Calculated properties

Formula  Case  Method  Remark  log10(θ) at adsorption-desorption equilibrium for the intact molecule, 250 °C, reactions ignored
amorphous SiO2 with 4.1 OH per 100 Å² of surface  tetraisopropoxohafnium adsorbed on a full inhibitor layer of bis(dimethylamino)dimethylsilane (bound by SiMe2(NMe2)2 + H* → SiC4H12N* + C2H7N; 2.1 per nm²), 1.45 nm² slab cell, gas phase at 10 Pa  transition-state theory on r²SCAN+rVV10  not checked against measurements; one patch of a glass that a learned potential made; the slab has a lower form; with estimated vibrations  -7.5
amorphous HfO2 with 6.7 OH per 100 Å² of surface  HfCl4 adsorbed on a full inhibitor layer of 2,2,6,6-tetramethyl-3,5-heptanedione (enol) (bound by Hthd + OH* → C11H19O2* + H2O; 1.7 per nm²), less one molecule per cell,, 1.19 nm² slab cell, gas phase at 10 Pa  transition-state theory on optB88-vdW//r²SCAN+rVV10  not checked against measurements; one patch of a glass that a learned potential made; with estimated vibrations  0.0